Fd-3m ZnAl2S4 (110)/F-43m BN (110); r2SCAN+rVV10; interfacial work of separation: 0.362 J/m²; closest atomic contact across the interface: 1.98 Å; interfacial dipole energy: 0.166 eV
Pm-3m ScF3(110) on P31c Si3N4(10-10); r2SCAN+rVV10 with HSE06 band edges; hole barrier from the film into the substrate: -3.96 eV; electron barrier from the substrate into the film: -1.31 eV
Fm-3m Ac(100) on P-42m AgIn5Se8(001); r2SCAN+rVV10 with HSE06 band edges (remark: this method failed a lab check: a barrier's change between two metals on one substrate); n-type Schottky barrier: 0.520 eV; p-type Schottky barrier: 0.661 eV
CoSi2 on InAlAs2(110); r2SCAN with HSE06 band edges (remark: this method failed a lab check: a barrier's change between two contacts on one III–V crystal; this method failed a lab check: a barrier's change between two nitrides or other such compounds on Si or Ge); n-type Schottky barrier: 0.471 eV; p-type Schottky barrier: 0.889 eV